{"compound": "Ta3Ni", "space_group": "P4/mmm, #123", "method": "MACE-MPA-0 (machine-learned potential)", "lowest optical-branch frequency at the BZ center (negative for an imaginary mode) [cm-1]": 53.91}
{"compound": "SrCdBiF", "space_group": "P4/nmm, #129", "system": "+1% [110] uniaxial strain", "method": "HSE", "lowest optical-branch frequency at the BZ center (negative for an imaginary mode) [cm-1]": 46.77}
{"compound": "CoGe2 (cobalt digermanide)", "space_group": "Cmce, #64", "system": "+3% equibiaxial strain in (100), other strain components zero", "method": "PET-MAD-S 1.6 (machine-learned potential)", "lowest optical-branch frequency at the BZ center (negative for an imaginary mode) [cm-1]": 91.86}
{"compound": "WTi5C3N3", "space_group": "P4mm, #99", "method": "GGA-PBEsol", "lowest optical-branch frequency at the BZ center (negative for an imaginary mode) [cm-1]": 105.8}
{"compound": "Ti2RuZn", "space_group": "P4/mmm, #123", "method": "rev-vdW-DF2", "lowest optical-branch frequency at the BZ center (negative for an imaginary mode) [cm-1]": 150.5}
{"compound": "MgBiO3", "space_group": "R-3, #148", "system": "+2% equibiaxial strain in (10-10), other strain components zero", "method": "MACE-MPA-0 (machine-learned potential)", "lowest optical-branch frequency at the BZ center (negative for an imaginary mode) [cm-1]": 87.74}
{"compound": "Zr2B", "space_group": "R3m, #160", "method": "SevenNet-l3i5 (machine-learned potential)", "lowest optical-branch frequency at the BZ center (negative for an imaginary mode) [cm-1]": 57.59}
{"compound": "LaSc2Ga3", "space_group": "P4/mmm, #123", "system": "(001) in-plane biaxial strain of +0.8%", "method": "r²SCAN", "lowest optical-branch frequency at the BZ center (negative for an imaginary mode) [cm-1]": 75.05}
{"compound": "TiGe", "space_group": "P-6m2, #187", "method": "r²SCAN", "lowest optical-branch frequency at the BZ center (negative for an imaginary mode) [cm-1]": -49.90}
{"compound": "GeSbTe3", "space_group": "P2_1/m, #11", "method": "r²SCAN+rVV10", "lowest optical-branch frequency at the BZ center (negative for an imaginary mode) [cm-1]": 39.09}
{"compound": "TaZrMoS6", "space_group": "P3m1", "method": "r²SCAN+D3(BJ)", "lowest optical-branch frequency at the BZ center (negative for an imaginary mode) [cm-1]": 20.27}
{"compound": "D022 TaPd3", "space_group": "I4/mmm, #139", "system": "+1.2% [100] uniaxial strain", "method": "EAM (force field)", "lowest optical-branch frequency at the BZ center (negative for an imaginary mode) [cm-1]": 96.85}
{"compound": "As2GeO5", "space_group": "Cmc21", "method": "MACE-MPA-0 (machine-learned potential)", "lowest optical-branch frequency at the BZ center (negative for an imaginary mode) [cm-1]": 44.57}
{"compound": "NbAl", "space_group": "Fd-3m, #227", "system": "in the WAl lattice", "method": "SevenNet-0 (machine-learned potential)", "lowest optical-branch frequency at the BZ center (negative for an imaginary mode) [cm-1]": 155.1}
{"compound": "Ta5Ge", "space_group": "Cmmm, #65", "system": "in the Ta5Sn lattice", "method": "PET-OMAD-S (machine-learned potential)", "lowest optical-branch frequency at the BZ center (negative for an imaginary mode) [cm-1]": 48.21}
{"compound": "HfMoGe", "space_group": "Pnma, #62", "system": "+4.5% equibiaxial strain in (100), other strain components zero", "method": "SevenNet-l3i5 (machine-learned potential)", "lowest optical-branch frequency at the BZ center (negative for an imaginary mode) [cm-1]": 60.63}
{"compound": "HfNi2Si2", "space_group": "I4/mmm, #139", "method": "SG4", "lowest optical-branch frequency at the BZ center (negative for an imaginary mode) [cm-1]": 141.8}
{"compound": "NaCu2VSe4", "space_group": "P-42m", "system": "on the lattice of AgCu2VSe4", "method": "HSE", "lowest optical-branch frequency at the BZ center (negative for an imaginary mode) [cm-1]": 24.16}
{"compound": "MoIr", "space_group": "Cmmm, #65", "method": "HSE12s", "remark": "doubtful: it relaxed to a cell whose proportions differ from the given one's by over 8%", "lowest optical-branch frequency at the BZ center (negative for an imaginary mode) [cm-1]": -100.9}
{"compound": "Ba2LaNbO6", "space_group": "I4/m, #87", "system": "+1.6% [100] uniaxial strain", "method": "PET-OMAD-S (machine-learned potential)", "lowest optical-branch frequency at the BZ center (negative for an imaginary mode) [cm-1]": -81.22}
{"compound": "NiRhF6", "space_group": "R-3", "system": "-2.4% biaxial strain in the (0001) plane", "method": "r²SCAN", "lowest optical-branch frequency at the BZ center (negative for an imaginary mode) [cm-1]": 153.5}
{"compound": "B20 PtAl", "space_group": "P213", "system": "+3.6% uniaxial strain along [111]", "method": "MACE-MPA-0 (machine-learned potential)", "lowest optical-branch frequency at the BZ center (negative for an imaginary mode) [cm-1]": 80.58}
{"compound": "RbBeAs", "space_group": "P-6m2, #187", "method": "GGA-PBEsol", "lowest optical-branch frequency at the BZ center (negative for an imaginary mode) [cm-1]": 81.95}
{"compound": "CsTl2InBr4", "space_group": "P2/m, #10", "method": "GGA-PBEsol", "lowest optical-branch frequency at the BZ center (negative for an imaginary mode) [cm-1]": -30.41, "direction-averaged optical dielectric constant": 4.631, "directionally averaged long-wavelength refractive index": 2.152}
{"compound": "InGaO3", "space_group": "Cmc2_1, #36", "system": "+0.75% [100] uniaxial strain", "method": "MACE-MPA-0+D3(BJ) (machine-learned potential)", "lowest optical-branch frequency at the BZ center (negative for an imaginary mode) [cm-1]": 70.61}
{"compound": "Ba2IrO6", "space_group": "Fm-3m", "method": "GGA-PBEsol", "lowest optical-branch frequency at the BZ center (negative for an imaginary mode) [cm-1]": 39.16}
{"compound": "Ta5Pt", "space_group": "C2/m, #12", "method": "SevenNet-0 (machine-learned potential)", "lowest optical-branch frequency at the BZ center (negative for an imaginary mode) [cm-1]": 48.36}
{"compound": "SrInBi", "space_group": "P3m1", "method": "GGA-PBEsol", "lowest optical-branch frequency at the BZ center (negative for an imaginary mode) [cm-1]": 89.66, "orientation-averaged phonon thermal conductivity at 300 K [W/m·K]": 2.264, "basal-plane (⊥ c) lattice thermal conductivity at T = 300 K [W/m·K]": 2.433, "phonon thermal conductivity along the c-axis at 300 K [W/m·K]": 1.923, "orientation-averaged phonon thermal conductivity at 300 K for isotopically pure material [W/m·K]": 2.265}
{"compound": "LuSnSbO6", "space_group": "P312, #149", "method": "vdW-DF2", "lowest optical-branch frequency at the BZ center (negative for an imaginary mode) [cm-1]": 110.1}
{"compound": "Nb3Au2", "space_group": "I4/mmm, #139", "system": "under uniaxial strain of +3% in the [100] direction, other dimensions fixed", "method": "r²SCAN", "lowest optical-branch frequency at the BZ center (negative for an imaginary mode) [cm-1]": 82.11}
{"compound": "Zr3Co", "space_group": "Cmcm, #63", "system": "shear strain of +1.5% between the [010] and [001] directions", "method": "EAM (force field)", "remark": "doubtful: it relaxed to a cell whose proportions differ from the given one's by over 8%", "lowest optical-branch frequency at the BZ center (negative for an imaginary mode) [cm-1]": 73.89}
{"compound": "YRhIn2", "space_group": "Cmcm, #63", "system": "(100) in-plane biaxial strain of +0.8%", "method": "GGA-PBEsol", "lowest optical-branch frequency at the BZ center (negative for an imaginary mode) [cm-1]": 81.33}